Calculated properties

formula	space group	functional	result
BiFS<sub>2</sub>Sr	P4/nmm	r2SCAN+rVV10 shifted to the HSE06 gap	refractive index at 589 nm (across c) 4.42; refractive index at 589 nm (along c) 2.80
CaFSbZn	P4/nmm	r2SCAN shifted to the HSE06 gap	refractive index at 589 nm (across c) 3.59; refractive index at 589 nm (along c) 3.17
BiLaTe	Pnma	r2SCAN shifted to the HSE06 gap+SOC	refractive index at 589 nm (along a) 4.59; refractive index at 589 nm (along b) 3.59; refractive index at 589 nm (along c) 4.12
KYTe2	R-3m	r2SCAN+rVV10 shifted to the HSE06 gap	refractive index at 589 nm (across c) 2.79; refractive index at 589 nm (along c) 2.53
O<sub>7</sub>PtRb<sub>4</sub>Si<sub>2</sub>	P-1	r2SCAN shifted to the HSE06 gap	refractive index at 589 nm (at 16° from c) 1.63; refractive index at 589 nm (at 12° from a) 1.64; refractive index at 589 nm (at 49° from b) 1.74
S<sub>7</sub>Sr<sub>3</sub>U	Imm2	r2SCAN+rVV10 shifted to the HSE06 gap	refractive index at 589 nm (along a) 2.39; refractive index at 589 nm (along b) 2.37; refractive index at 589 nm (along c) 2.25
Ac<sub>2</sub>K<sub>3</sub>O<sub>6</sub>Y	C2/m	r2SCAN shifted to the HSE06 gap	refractive index at 589 nm (perpendicular to the ab plane) 1.80; refractive index at 589 nm (along a) 1.88; refractive index at 589 nm (along b) 1.88
Ag<sub>2</sub>Cl<sub>6</sub>KPu	R-3	r2SCAN+rVV10 shifted to the HSE06 gap	refractive index at 589 nm (across c) 1.74; refractive index at 589 nm (along c) 1.77